Computed values

cesium nickel aluminum fluoride (CsNiAlF$_6$) (space group Imma) by PBE+U -> mean atomic volume 15 Å^3/atom